HSE06 predicts that chromium(III) vanadate-III has a HSE06 birefringence at 193 nm of 0.250 and a real part of the complex refractive index at 193 nm from HSE06 bands of 2.50.
HSE06 gives Ra$_2$Mg(BO$_3$)$_2$ (space group R-3m) a theoretical energy gap of 6.07 eV.
r2SCAN+rVV10 predicts that KIn5S8 (space group Cm) has a smallest principal value of the conduction-band effective mass tensor of 0.19 m0, a heaviest principal electron mass of 0.26 m0, an energy separation to the next conduction band at the CBM of 0.84 eV, a minimum energy separation to the next conduction band for states near the CBM of 0.62 eV, a splitting between the spin-up and spin-down conduction band minima of 0.00 eV and an effective hole mass m$_h$* along the direction of smallest mass of 0.55 m0.
r2SCAN gives MnNi$_3$Ga (space group C2/c) a volume of 11.6 Å3/atom.
r2SCAN predicts that ScO (scandium(II) oxide) (space group Pmmn) has a λ$_{ep}$⟨(ħω)²⟩ in r²SCAN, including any correction for spin–orbit coupling of 330 meV² and an ω$_{log}$ of 33.1 meV.
HSE06 gives HgBeSi$_2$N$_4$ (space group I-4) a theoretical energy gap of 3.25 eV.
Boltzmann equation in r2SCAN+rVV10 predicts that AlTe (aluminium monotelluride) (space group P6$_3$/mmc) (remark: relaxed again to a c axis 7% shorter than its try's) has a wave-like tunneling fraction of the lattice thermal conductivity at room temperature from the Boltzmann transport equation with r2SCAN of 0.29 %, a lattice thermal conductivity anisotropy ratio κ$_{max}$/κ$_{min}$ at room temperature (BTE, r2SCAN) of 13.76, a lowest principal lattice thermal conductivity at room temperature from the phonon Boltzmann equation with r2SCAN force constants of 1.78 W m-1 K-1, a mean fractional phonon linewidth at room temperature from r²SCAN Boltzmann transport calculations of 0.50 % and a directionally averaged lattice thermal conductivity κ$_L$ at room temperature from the r2SCAN phonon BTE of 16.89 W m-1 K-1.
r2SCAN predicts that tetragonal Nb$_5$Ge$_3$ has a current spin polarization P (majority minus minority) of 0.00 %, a smallest unscreened plasma frequency for any polarisation direction of 2.75 eV, a plasma frequency maximized over polarization directions of 2.84 eV, a ρ × λ of 22.4 10⁻¹⁶ Ω m², a resistivity–mean free path product along the most favorable axis of 20.8 10⁻¹⁶ Ω m² and a resistivity–mean free path product along the least favorable axis of 26.6 10⁻¹⁶ Ω m².
TASK predicts that SrMg3SnN4 (space group Cm) has a theoretical difference between the minimum direct gap and the fundamental gap with the TASK functional of 0.03 eV.
r2SCAN+rVV10 predicts that DyNi2In (space group Pmma, #51) has a K$_0$ of 105 GPa.
In experiments on CoGe2 (face-centered orthorhombic), the density is 7.5 g/cm³. PBEsol predicts that CoGe$_2$ (cobalt digermanide) (space group Cmce) has a crystallographic density D$_x$ of 8.07 g cm⁻³, a formation energy with respect to competing phases of -8 meV per atom and an electronic DOS g(E$_F$) of 0.37 per eV per atom.
perturbation theory (r2SCAN) gives Li2HgSnTe4 (space group I-42m, #121) a high-frequency dielectric constant used as input to AMSET of 8.1.